Calculated properties

## tetragonal Ga2SiSe (I-42d)
HSE results
calculated minimum direct band gap: 1.86 eV

## orthorhombic C6H4B2O4 (Pbca), N substitutional on O
the study of a defect (r2SCAN+rVV10, against HSE06's band edges) results
ΔE_f of the defect at midgap under optimal growth conditions for its formation: 0.07 eV

## Sc2TiN3 (I4/mmm), (001) surface
RPBE results
remark: on (001), next to N and Sc
activation barrier E_a for dissociating gaseous H2 on the surface, calculated with the RPBE functional: 0.851 eV
RPBE transition-state energy for H2 dissociation: 0.85 eV
dissociative chemisorption energy of H2 with fragments on neighbouring sites at the RPBE level: 0.82 eV

## orthorhombic CsPbBr3 (cesium lead bromide) (Pnma)
HSE06+D3 results
calculated band gap: 3.7 eV

## (NH4)2PtCl6 (Fm-3m), (110) surface
r2SCAN+rVV10 results
remark: perhaps lowered by a distortion
surface formation energy: 0.2 J m-2

## rhombohedral Ba3Sr4O7 (R-3m)
r2SCAN+rVV10 results
compression modulus: 88 GPa

## tetragonal Cu2MgSiTe4 (I-4)
HSE results
calculated minimum direct band gap: 1.55 eV
calculated band gap with SOC: 1.15 eV

## monoclinic Mn3Ge5Br16 (C2/m)
HSE results
atomic volume: 33 Å³/atom

## orthorhombic ZrMnGe2 (Pbam), double counting: fixed, kelvin: 600
r2SCAN+DMFT at 600 K with a fixed double counting results
smaller of the magnetic-ion shares of the valence and conduction band edge states in DMFT, taken as 0 when no gap exists or a wide band sets it: 0.00 %

## tetragonal Th2Al (I4/mcm)
r²SCAN results
G: 28 GPa
tensile modulus: 74 GPa

## cubic Pt2Cd (Fd-3m)
r2SCAN+rVV10 results
atomic volume: 17 Å³/atom

## triclinic AgBi24Te23Se24 (P1)
r2SCAN+rVV10 results
atomic volume: 32 Å³/atom

## trigonal Sn2Sb2Te5 (P-3m1)
r²SCAN results
formation energy E_f of the most favorable swap defect between two different elements: 0.09 eV

## S8O (Pca21), (110) surface
r2SCAN+rVV10 results
E_vac − E_VBM: 6.3 eV

## monoclinic NaHf3Te6 (C2/m)
r2SCAN+rVV10 results
atomic volume: 31 Å³/atom

## Ta3Te2 (I4/mmm), (001) surface
vdW-DF-cx results
surface formation energy: 0.3 J m-2